AuS₂O₆F₂ (P1̄, triclinic) was studied in r²SCAN+rVV10, where its computed min. direct gap equals 1.28 eV and its computed band-gap energy (incl. SOC) equals 1.15 eV.
Within r²SCAN, CoGa₂ (P4/mmm, tetragonal) is found to have a magnetic polarization J of 0.019 T and a P(E_F) of -4 %.